Calculations on PtAg4Au (C2/m) with r2SCAN yield a N(EF) with SOC of 0.27 per eV per atom.